Calculated properties

- scandium nickel phosphide ScNiP (#216): r2SCAN with independent particles and r2SCAN's gap ε∞ (IPA) 15.47, spread in the absorption edge across light polarizations 0.00 eV
- NaSnTeI (P4/nmm): r2SCAN+rVV10 with independent particles and G0W0's gap ε∞ (IPA) 17.96, spread in the absorption edge across light polarizations 0.30 eV, maximum theoretical power conversion efficiency (PCE) of a solar absorber layer 500 nm thick 26.5 %
- sodium hafnium arsenide Na5HfAs3 (#14): an independent-particle absorption spectrum (r2SCAN, shifted to HSE06's gap) ε∞ (IPA) 6.75, long-wavelength birefringence in the independent-particle approximation 0.039, index of refraction n(λ → ∞) at the independent-particle level 2.60, spread in the absorption edge across light polarizations 0.81 eV, calculated absorption onset offset E_onset − Eg 0.20 eV
- potassium tantalum selenide K3TaSe4 (#217): r2SCAN with independent particles and HSE06's gap ε∞ (IPA) 4.51, Abbe no. 7.7, spread in the absorption edge across light polarizations 0.00 eV, maximum theoretical power conversion efficiency (PCE) of a solar absorber layer 500 nm thick 6.4 %, linear absorption coefficient at a wavelength of 589 nm 0.00 per μm
- lithium boron nitride (#136): an independent-particle absorption spectrum (r2SCAN+rVV10, shifted to HSE06's gap) ε∞ (IPA) 3.69, Abbe no. 28.4, spread in the absorption edge across light polarizations 0.35 eV, calculated absorption onset offset E_onset − Eg 0.55 eV
- SnSb2Br2 (#166): r2SCAN with independent particles and rev-vdW-DF2's gap ε∞ (IPA) 11.27, spread in the absorption edge across light polarizations 0.50 eV
- cesium copper zirconium selenide CsCuZrSe3 (#63), gap: own, wavelength: 589, thickness: 500: r2SCAN+rVV10 with independent particles and r2SCAN+rVV10's gap ε∞ (IPA) 9.37
- Ti-Ir-Zn-Sn compound Ti2Ir2ZnSn2 (#122): an independent-particle absorption spectrum (r2SCAN, shifted to HSE06's gap) ε∞ (IPA) 19.74, long-wavelength birefringence in the independent-particle approximation 0.146, index of refraction n(λ → ∞) at the independent-particle level 4.44, spread in the absorption edge across light polarizations 0.07 eV, calculated absorption onset offset E_onset − Eg 0.13 eV
- Sr4Al6O11Te (#8): r2SCAN with independent particles and HSE06's gap ε∞ (IPA) 3.16, Abbe no. 17.9, spread in the absorption edge across light polarizations 0.00 eV, linear absorption coefficient at a wavelength of 589 nm 0.00 per μm
- antimony oxybromide (#54): r2SCAN with independent particles and HSE06's gap ε∞ (IPA) 4.98, Abbe no. 16.1, spread in the absorption edge across light polarizations 0.35 eV, linear absorption coefficient at a wavelength of 589 nm 0.00 per μm
- magnesium aluminum telluride MgAl2Te4 (#166): r2SCAN+rVV10 with independent particles and r2SCAN+rVV10's gap ε∞ (IPA) 7.39
- rhombohedral barium titanate (#160): r2SCAN with independent particles and HSE06's gap ε∞ (IPA) 4.87, Abbe no. 22.9, spread in the absorption edge across light polarizations 0.01 eV, linear absorption coefficient at a wavelength of 589 nm 0.00 per μm [experiment: BaTiO3 (P4mm): electronic permittivity 5.76 (approximate, square of visible refractive index 2.4)]
- lutetium silver sulfide LuAgS2 (#62): r2SCAN with independent particles and HSE06's gap ε∞ (IPA) 6.28, Abbe no. 13.5, spread in the absorption edge across light polarizations 0.36 eV, maximum theoretical power conversion efficiency (PCE) of a solar absorber layer 500 nm thick 2.7 %, linear absorption coefficient at a wavelength of 589 nm 0.00 per μm
- gallium antimonate (#14): r2SCAN+rVV10 with independent particles and HSE06's gap ε∞ (IPA) 3.75, Abbe no. 36.9, spread in the absorption edge across light polarizations 0.88 eV, maximum theoretical power conversion efficiency (PCE) of a solar absorber layer 500 nm thick 0.3 %, linear absorption coefficient at a wavelength of 589 nm 0.00 per μm
- CsTl(NO3)2 (#160), gap: HSE06, wavelength: 589, thickness: 500: r2SCAN with independent particles and HSE06's gap ε∞ (IPA) 2.71
- chlorine monofluoride (#14): r2SCAN+rVV10 with independent particles and HSE06's gap ε∞ (IPA) 3.39, Abbe no. 21.2, spread in the absorption edge across light polarizations 0.71 eV, linear absorption coefficient at a wavelength of 589 nm 0.00 per μm
- NbNBr2 (#44): an independent-particle absorption spectrum (r2SCAN+D4, shifted to HSE06's gap) ε∞ (IPA) 5.23, spread in the absorption edge across light polarizations 0.62 eV, calculated absorption onset offset E_onset − Eg 0.27 eV
- SbPSe3 (#9): r2SCAN+rVV10 with independent particles and HSE06's gap ε∞ (IPA) 11.80, spread in the absorption edge across light polarizations 0.16 eV, linear absorption coefficient at a wavelength of 589 nm 18.64 per μm
- LuZnCCl (#164): r2SCAN+D4 with independent particles and r2SCAN+D4's gap ε∞ (IPA) 7.09, spread in the absorption edge across light polarizations 0.60 eV
- cesium copper hafnium selenide CsCuHfSe3 (#63): r2SCAN+rVV10 with independent particles and HSE06's gap ε∞ (IPA) 7.49, spread in the absorption edge across light polarizations 0.97 eV, maximum theoretical power conversion efficiency (PCE) of a solar absorber layer 500 nm thick 30.0 %, linear absorption coefficient at a wavelength of 589 nm 2.95 per μm
- Sb4O5 (#156): r2SCAN with independent particles and HSE06's gap ε∞ (IPA) 4.64, Abbe no. 10.0, spread in the absorption edge across light polarizations 0.00 eV, maximum theoretical power conversion efficiency (PCE) of a solar absorber layer 500 nm thick 3.1 %, linear absorption coefficient at a wavelength of 589 nm 0.00 per μm
- BaMgSbH (#129): r2SCAN with independent particles and r2SCAN's gap ε∞ (IPA) 8.10, spread in the absorption edge across light polarizations 0.51 eV
- potassium calcium tantalum sulfide KCa4Ta3S12 (#122): r2SCAN with independent particles and HSE06's gap ε∞ (IPA) 4.88, Abbe no. 11.0, spread in the absorption edge across light polarizations 0.07 eV, linear absorption coefficient at a wavelength of 589 nm 0.00 per μm
- 2H β-gallium selenide: r2SCAN with independent particles and vdW-DF-cx's gap ε∞ (IPA) 8.67, spread in the absorption edge across light polarizations 1.12 eV [experiment: electronic permittivity 5.76 (hexagonal, along c)]
- rubidium gold hydride Rb4Au3H (#229): r2SCAN+rVV10 with independent particles and r2SCAN+rVV10's gap ε∞ (IPA) 5.86, spread in the absorption edge across light polarizations 0.00 eV
- vacancy-ordered double perovskite K2PdCl6 (Fm-3m): r2SCAN+rVV10 with independent particles and r2SCAN+rVV10's gap ε∞ (IPA) 5.03, spread in the absorption edge across light polarizations 0.00 eV
- antimony telluroiodide (#62): r2SCAN+rVV10 with independent particles and HSE06's gap ε∞ (IPA) 12.03, spread in the absorption edge across light polarizations 0.23 eV, maximum theoretical power conversion efficiency (PCE) of a solar absorber layer 500 nm thick 23.9 %, linear absorption coefficient at a wavelength of 589 nm 12.86 per μm
- RaTeI (#14): r2SCAN+rVV10 with independent particles and HSE06's gap ε∞ (IPA) 7.14, spread in the absorption edge across light polarizations 1.26 eV, maximum theoretical power conversion efficiency (PCE) of a solar absorber layer 500 nm thick 18.7 %, linear absorption coefficient at a wavelength of 589 nm 35.41 per μm
- barium aluminum telluride Ba3Al2Te6 (#15): r2SCAN+rVV10 with independent particles and HSE06's gap ε∞ (IPA) 6.33, spread in the absorption edge across light polarizations 0.16 eV, maximum theoretical power conversion efficiency (PCE) of a solar absorber layer 500 nm thick 5.7 %, linear absorption coefficient at a wavelength of 589 nm 0.00 per μm
- indium monosulfide (#160): r2SCAN+rVV10 with independent particles and r2SCAN+rVV10's gap ε∞ (IPA) 7.11, spread in the absorption edge across light polarizations 1.39 eV
- sodium mercury phosphide Na4HgP2 (#166): an independent-particle absorption spectrum (r2SCAN+rVV10, shifted to HSE06's gap) ε∞ (IPA) 5.94, spread in the absorption edge across light polarizations 0.16 eV, calculated absorption onset offset E_onset − Eg 0.48 eV
- sodium lithium strontium phosphide Na2Li2SrP2 (#166): r2SCAN+rVV10 with independent particles and r2SCAN+rVV10's gap ε∞ (IPA) 6.87, spread in the absorption edge across light polarizations 0.24 eV